Simulation summary

Q: What does DFT-r2SCAN give for the rubidium lithium gallium fluoride Rb₃Li₂GaF₉ in P3̄m1?
A: The hyperbolic window width is 0.33 eV and the average interband ε₂ between 800 and 2500 nm is 1.1.

Q: What does DFT-r2SCAN give for Y2NiIrB2N2 in P-4m2?
A: The hyperbolic window width is 0.00 eV and the average interband ε₂ between 800 and 2500 nm is 14.

Task: estimate the DFT-r2SCAN result for intermetallic LaYMgZn in P4mm.
Answer: hyperbolic window width 0.00 eV and average interband ε₂ between 800 and 2500 nm 39

Q: What does DFT-r2SCAN give for intermetallic TiNbPdZn in P4mm?
A: The hyperbolic window width is 0.00 eV and the average interband ε₂ between 800 and 2500 nm is 50.

Q: What does DFT-r2SCAN give for intermetallic Ca₅Mg₂Zn in Pbam?
A: The hyperbolic window width is 0.00 eV and the average interband ε₂ between 800 and 2500 nm is 34.

Q: What does DFT-r2SCAN give for intermetallic Ag₄Zn₂Al₅ in C2/m?
A: The hyperbolic window width is 0.00 eV and the average interband ε₂ between 800 and 2500 nm is 49.

Task: estimate the DFT-r2SCAN result for CaLa3Cu4 in P4/mmm.
Answer: hyperbolic window width 0.00 eV and average interband ε₂ between 800 and 2500 nm 30

Task: estimate the r²SCAN+rVV10 result for Sr₆Sb₃O₂ in I4/mmm.
Answer: hyperbolic window width 0.00 eV and average interband ε₂ between 800 and 2500 nm 3.8

Q: What does DFT-r2SCAN give for intermetallic Ba₃Mg₂In₇ in R3̄m?
A: The hyperbolic window width is 0.00 eV and the average interband ε₂ between 800 and 2500 nm is 45.

Task: estimate the DFT-r2SCAN result for Ca2YCu in P4mm.
Answer: hyperbolic window width 0.00 eV and average interband ε₂ between 800 and 2500 nm 36

Q: What does DFT-r2SCAN give for the magnesium platinum zinc silicide Mg₂Pt₅ZnSi₂ in P4/mbm?
A: The hyperbolic window width is 0.00 eV and the average interband ε₂ between 800 and 2500 nm is 34.

Q: What does DFT-r2SCAN give for the strontium rhodium boride Sr₃Rh₇B₂ in R3̄m?
A: The hyperbolic window width is 0.00 eV and the average interband ε₂ between 800 and 2500 nm is 48.

Task: estimate the DFT-r2SCAN result for intermetallic BaCa₂LaRu in P4/mmm.
Answer: hyperbolic window width 0.00 eV and average interband ε₂ between 800 and 2500 nm 28

Q: What does DFT-r2SCAN give for Y3NiIr in C2/m?
A: The hyperbolic window width is 0.00 eV and the average interband ε₂ between 800 and 2500 nm is 38.

Task: estimate the DFT-r2SCAN result for intermetallic Sr₂Au₃Al₆ in P6̄2m.
Answer: hyperbolic window width 0.00 eV and average interband ε₂ between 800 and 2500 nm 51

Q: What does DFT-r2SCAN give for the magnesium palladium antimonide MgPd₂Sb₂ in Pmmn?
A: The hyperbolic window width is 0.00 eV and the average interband ε₂ between 800 and 2500 nm is 42.

Q: What does r²SCAN+rVV10 give for Sn₅AsTe₄ in I4?
A: The hyperbolic window width is 0.00 eV and the average interband ε₂ between 800 and 2500 nm is 18.

Q: What does DFT-r2SCAN give for intermetallic Y₃Pd₂Zn in P3̄m1?
A: The hyperbolic window width is 0.00 eV and the average interband ε₂ between 800 and 2500 nm is 24.

Q: What does DFT-r2SCAN give for intermetallic Sc₂HfZr₆ in C2/m?
A: The hyperbolic window width is 0.00 eV and the average interband ε₂ between 800 and 2500 nm is 46.

Q: What does DFT-r2SCAN give for intermetallic Y₃NiAl₅ in P6̄2m?
A: The hyperbolic window width is 0.00 eV and the average interband ε₂ between 800 and 2500 nm is 28.

Task: estimate the DFT-r2SCAN result for intermetallic Mg₃PdGa₃ in C2/m.
Answer: hyperbolic window width 0.00 eV and average interband ε₂ between 800 and 2500 nm 51

Task: estimate the DFT-r2SCAN result for the palladium rhodium germanide Pd₂RhGe in Fmmm.
Answer: hyperbolic window width 0.00 eV and average interband ε₂ between 800 and 2500 nm 40

Q: What does DFT-r2SCAN give for intermetallic Ca₄Cu₃In in Pmm2?
A: The hyperbolic window width is 0.00 eV and the average interband ε₂ between 800 and 2500 nm is 33.

Task: estimate the DFT-r2SCAN result for intermetallic Ba₂AuZn₄Ga₃ in P4̄m2.
Answer: hyperbolic window width 0.00 eV and average interband ε₂ between 800 and 2500 nm 37